Crystal	Symmetry	Method	Result	experimental value
Fe3MnGe4	R3, #146	r2SCAN	density ρ 7.93 g cm⁻³; E_hull (compound itself excluded from the hull) 145 meV/atom; energy of cohesion 4.03 eV/atom; density of states at the Fermi energy 0.24 per eV per atom	-
Ti2Tl2O5	C2/m, #12	r2SCAN	density ρ 6.65 g cm⁻³; E_hull (compound itself excluded from the hull) 38 meV/atom; energy of cohesion 5.54 eV/atom	-
Ta2Cs3As4O12Cl	R-3, #148	r2SCAN	density ρ 4.66 g cm⁻³; energy of cohesion 5.00 eV/atom	-
GaNb3	P4/mmm, #123	r2SCAN	density ρ 8.39 g cm⁻³; E_hull (compound itself excluded from the hull) 72 meV/atom; energy of cohesion 5.74 eV/atom; density of states at the Fermi energy 0.68 per eV per atom	-
PdPtGa	Pnma	r2SCAN	density ρ 13.89 g cm⁻³; E_hull (compound itself excluded from the hull) -19 meV/atom; energy of cohesion 4.85 eV/atom; density of states at the Fermi energy 0.41 per eV per atom	-
Sn2Ge2O7	P-1	r2SCAN	density ρ 5.48 g cm⁻³; E_hull (compound itself excluded from the hull) 88 meV/atom; energy of cohesion 4.78 eV/atom	-
Mn4BAs2	I4/mcm, #140	r2SCAN	density ρ 6.71 g cm⁻³; E_hull (compound itself excluded from the hull) 203 meV/atom; energy of cohesion 3.79 eV/atom; density of states at the Fermi energy 0.62 per eV per atom	-
rubidium fluoride (RbF)	P6_3/mmc, #194	r2SCAN	density ρ 3.18 g cm⁻³; E_hull (compound itself excluded from the hull) 57 meV/atom; energy of cohesion 3.63 eV/atom	RbF (Fm-3m): cohesive energy 3.55 eV per atom; RbF (NaCl structure, Fm-3m): density 3.844 g/cm³ (298 K, X-ray density, X-ray diffraction)
LaRbO2	R-3m, #166	r2SCAN	density ρ 5.38 g cm⁻³; E_hull (compound itself excluded from the hull) -102 meV/atom; energy of cohesion 5.42 eV/atom	-
WMg2Pb2Ca2TeO12	P1, #1	r2SCAN+rVV10	density ρ 7.18 g cm⁻³; E_hull (compound itself excluded from the hull) 16 meV/atom; energy of cohesion 5.34 eV/atom	-
Al3Au2CoRe	Cmcm, #63	r2SCAN	density ρ 11.93 g cm⁻³; E_hull (compound itself excluded from the hull) 112 meV/atom; energy of cohesion 4.53 eV/atom; density of states at the Fermi energy 0.29 per eV per atom	-
Mn6Si5	Ibam, #72	r2SCAN	density ρ 5.76 g cm⁻³; E_hull (compound itself excluded from the hull) 8 meV/atom; energy of cohesion 4.22 eV/atom; density of states at the Fermi energy 0.31 per eV per atom	-